Computed values

Sc3O (R-3c) was studied in HSE06, where its computed band gap E_g equals 0.0 eV.
Within HSE06+D3(BJ), rhombohedral Sn2As2Se (R-3m, No. 166) is found to have a computed band gap E_g of 0.0 eV.
Within HSE06, trigonal Mn5HgS4Se2 (P3m1, No. 156) (lattice fixed to that of Cd5HgS4Se2) is found to have a computed band gap E_g of 1.1 eV.
Within TASK, hexagonal CaCdOS (P63mc, No. 186) (uniaxial [0001] strain of +1.5%) is found to have a computed band gap E_g of 3.2 eV.
CaFe4Sb12 (Im-3) (no spin) was studied in SCAN, where its computed band gap E_g equals 0.0 eV. In the lab, CaFe4Sb12 (filled skutterudite, Im-3) shows a band gap of 0 eV (a metal, no gap).
tetragonal TiW4 (I4/m, No. 87) was studied in LAK, where its computed band gap E_g equals 0.0 eV.
Within r2SCAN, trigonal KMgBiI6 (P312, No. 149) is found to have a computed band gap E_g of 3.1 eV.
Within LDA, δ′-Ti2N (I41/amd) (+0.75% biaxial strain in the (110) plane) is found to have a computed band gap E_g of 0.0 eV.
Within B3LYP, Sr4Hf3O10 (I4/mmm) (at 10 GPa) is found to have a computed band gap E_g of 5.7 eV.
Within WC, La2Si2O7 (Fd-3m) is found to have a computed band gap E_g of 4.0 eV.
tetragonal BeCdGe2As4 (I-42m, No. 121) was studied in HSE06, where its computed band gap E_g equals 0.2 eV.
Within BEEF-vdW, tetragonal Nb5Mo3 (P4/mmm, No. 123) is found to have a computed band gap E_g of 0.0 eV.
Within PBEsol, CaPt2ZnGe (P4/nmm) is found to have a computed band gap E_g of 0.0 eV.
Within r2SCAN+D3(BJ)-ATM, triclinic C6H6In2F2O4 (P-1, No. 2) (at 2 GPa) is found to have a computed band gap E_g of 3.5 eV.
Within LDA, C8H14O4 (P1) (+0.5% biaxial strain in the (010) plane) is found to have a computed band gap E_g of 5.0 eV.
Within RS-DDH+SOC, tetragonal XeCl4 (I4/m, No. 87) (at 4 GPa) is found to have a computed band gap E_g of 3.7 eV.
tetragonal Hf2ZrSiO8 (P-42m, No. 111) was studied in mBJ, where its computed band gap E_g equals 5.2 eV.
Within HSE06, MnFe3Ni12 (P4/mmm) is found to have a computed band gap E_g of 0.0 eV.
Within GW (G0W0@HSE06), CuInS2 (Fdd2) (I-4 order) is found to have a computed band gap E_g of 1.0 eV. In the lab, CuInS2 (tetragonal, I-42d) shows a band gap of 1.5 eV (direct).
orthorhombic BaSr3O8 (Fmmm, No. 69) (uniaxial [001] strain of -2%) was studied in GW (G0W0@r2SCAN), where its computed band gap E_g equals 5.1 eV.
tetragonal Sn3Ge3Se5Te (P4mm, No. 99) (+1.6% equibiaxial strain in (001)) was studied in GW (G0W0@r2SCAN), where its computed band gap E_g equals 0.5 eV.
Within HSE06, tetragonal lanthanum disilicide (LaSi2) (I41/amd, No. 141) (in the CmSi2 lattice) (remark: doubtful: it relaxed to a cell whose proportions differ from the given one's by over 8%) is found to have a computed band gap E_g of 0.0 eV. Measurements on unstrained LaSi2 (tetragonal, I41/amd) find a band gap of 0 eV (a metal, no gap).
tetragonal MgGa2SiN4 (I-42m, No. 121) was studied in TASK, where its computed band gap E_g equals 4.1 eV.
orthorhombic IrPd2 (Pnma, No. 62) was studied in PBEsol, where its computed band gap E_g equals 0.0 eV.
Ca6STeSe4 (C2/m) was studied in PBEsol, where its computed band gap E_g equals 1.7 eV.
C22H4F8O2 (P-1) (at 6 GPa) was studied in HISS, where its computed band gap E_g equals 2.2 eV.
Within PBEsol+SOC, tetragonal Ca2Au4GaGe3 (P-4m2, No. 115) (at 8 GPa) is found to have a computed band gap E_g of 0.0 eV.
monoclinic Na3SbCo2O6 (C2/m, No. 12) (parallel spin configuration) was studied in AM05, where its computed band gap E_g equals 0.0 eV.
Within HSE06, hexagonal Sc3Pd2Sn4 (P-6, No. 174) is found to have a computed band gap E_g of 0.0 eV.
Within LAK, WO3 (P-421m) (-0.8% uniaxial strain along [001]) is found to have a computed band gap E_g of 1.8 eV. In experiments on unstrained WO3 (P21/c), the band gap is 2.76 eV.
trigonal MoPb2S4Se2 (P-3m1, No. 164) was studied in LDA, where its computed band gap E_g equals 0.0 eV.
Within r2SCAN+D3(BJ)-ATM, monoclinic V2TaC2 (C2/c, No. 15) (lattice fixed to that of Zr2TaC2) is found to have a computed band gap E_g of 0.0 eV.